Calculated properties

When the (100) surface plane of Al1 Ca6 Zn1 (space group I4/mmm, no. 139) (d_slab = 5.3 Å) is calculated with DFT-HSE06 (remark: doubtful), the density of states within about 0.2 eV of the Fermi level is 0.691 states/eV per atom.
When the (10-10) surface plane of platinum monoboride (PtB) (space group P-3m1, no. 164) (d_slab = 15.9 Å) is calculated with DFT-HSE06, the density of states within about 0.2 eV of the Fermi level is 0.133 states/eV per atom.